Compound	Case	Functional	Remark	Result
hydroxylated α-Al2O3(0001) (15.3 bridging OH/nm²)	band of the O-H stretch of hydrogen-bonded OH bonded to two Al (one mode per cell) at the reacting site after the step O-SiMe3* + Al2Me6 → O-Al2Me5* + SiMe4 (earlier: SiMe3(NMe2) binds at O-H and loses NMe2 as HNMe2), 1.4 nm² cell	PBEsol	not checked against measurements; the product may have lower forms; rough, from few k-points	total in-plane IR intensity per cell (both components added) 140 km/mol
α-cristobalite SiO2(101) with 4.9 single silanols per nm²	band of the O-H stretch of weakly hydrogen-bonded OH bonded to Si (mixed with the O-H stretch of hydrogen-bonded OH bonded to Hf; one mode per cell) at the reacting site after the step O-HfBr3* + H2O → O-HfBr2(OH)* + HBr (earlier: HfBr4 binds at O-H and loses Br as HBr), 1.6 nm² cell	r²SCAN+rVV10	not checked against measurements; the product may have lower forms	out-of-plane IR intensity per cell 80 km/mol
(2×1) Si(001) with H termination everywhere else	band of the antisymmetric Si-C stretch of C bonded to four Si (mixed with the rock of SiH3 bonded to C; the higher in wavenumber of 2 such; 2 modes per cell) at the reacting site after the step Si2H6(g) → SiH3* + SiH3* (at the two atoms of one dimer (bare Si and bare C)), 2.4 nm² cell	PBEsol	not checked against measurements; the product may have lower forms; rough, from few k-points	total in-plane IR intensity per cell (both components added) 840 km/mol
amorphous InGaZnO4 with 6.9 OH per nm²	band of the Ga-O stretch of O bonded to Ga and Si (mixed with the Si-O stretch of O bonded to Ga and Si; one mode per cell) at the reacting site after the step O-H* + SiH3(NiPr2) → O-SiH3* + HNiPr2, 1.2 nm² cell	PBEsol	not checked against measurements; one small patch, and a learned potential made the glass; the product may have lower forms; rough, from few k-points	total in-plane IR intensity per cell (both components added) 18 km/mol
clean (0001) surface of ruthenium	band of the bend of CH bonded to two C and Ru (mixed with the skeletal bend at Ru bonded to 10 C; skeletal bend at CH bonded to two C and two Ru; the 6th highest in wavenumber of 6 such; one mode per cell) at the reacting site after the step RuCp2 → C10H9Ru* + H* (RuCp2 dissociates at a C-H bond of a ring), 1.0 nm² cell	PBEsol	not checked against measurements; the product may have lower forms	out-of-plane IR intensity per cell 0.1 km/mol
β-Si3N4(0001) (NH2: 6.0 nm⁻², NH: 6.0 nm⁻²)	band of the antisymmetric C-H stretch of CH3 bonded to N (the higher in wavenumber of 2 such; 2 modes per cell) at the reacting site after the step N-Hf(NH2)(NMe2)2* + NH3 → N-Hf(NH2)2(NMe2)* + HNMe2 (earlier: Hf(NMe2)4 binds at N-H and loses NMe2 as HNMe2, then NH3 replaces the grafted group's NMe2 with NH2, releasing HNMe2), 1.5 nm² cell	PBEsol	not checked against measurements; another conformer than in r2SCAN+rVV10; the product may have lower forms	out-of-plane IR intensity per cell 3.9 km/mol